Calculations on K2La2Ti3O10 (space group I4/mmm) with r2SCAN yield a computed minimum vertical gap between the valence and conduction bands of 2.67 eV. When NiWO4 (P2/c) is measured, the static permittivity is 17.4 (298 K, eps11, at 5-500 kHz). Calculations on NiWO4 (nickel(II) tungstate) (space group P2/c, no. 13) with r2SCAN, with HSE06's ε∞ yield a low-frequency dielectric constant of 15. With Boltzmann equation in r2SCAN, we obtain for clinobarylite (Be2BaSi2O7) a fraction of the phonon thermal conductivity carried by interband tunneling at 300 K (r2SCAN BTE) of 6.03 %, an average frequency-normalised phonon broadening at 300 K at the r2SCAN level of 1.1 % and an average lattice thermal conductivity at 300 K from the Boltzmann transport equation with r2SCAN of 5.81 W/(m·K). Calculations on famatinite-type Ga3InP4 with r2SCAN yield an electronic contribution to the dielectric constant from r2SCAN of 9.52. Calculations on Pt3MgO6 (space group Cmmm, no. 65) with r2SCAN yield a phononic thermal conductivity κph parallel to the crystallographic a axis at 300 K from the BTE at the r2SCAN level of 29.91 W/(m·K), a κL along b at 300 K (r2SCAN, phonon BTE) of 22.48 W/(m·K), a c-axis lattice thermal conductivity at 300 K from the Boltzmann transport equation with r2SCAN of 38.53 W/(m·K), a phonon mean-free-path at a normalised accumulated thermal conductivity of 0.5 at 300 K (Peierls–Boltzmann equation, r²SCAN) of 111.6 nm, a Tr(κL)/3 of the isotopically pure material at 300 K (BTE, r2SCAN functional) of 30.69 W/(m·K) and a τ_4ph⁻¹/τ_tot⁻¹ for heat-carrying modes (r2SCAN-BTE, T = 300 K) of 7.4 %. With r2SCAN, we obtain for InPtGe (201) (space group P4/nmm, no. 129) a surface energy per unit area of 0.9 J/m2. Calculations on IrFe3 (space group Fm-3m, no. 225) with r2SCAN, for the best-conducting or the mean polarisation (remark: above a zero of ε1 at 2.76 eV that is too damped to count) yield a lowest plasmon energy ħω_p (highest-conductivity or averaged polarization) of 15.97 eV. Calculations on GeSi2O6 (space group C2/c) with HSE06 yield a computed minimum vertical gap between the valence and conduction bands of 6.76 eV, a volumetric mass density of 2.79 g/cc and a formation energy ΔEcp relative to the most competing phases of 21 meV/atom.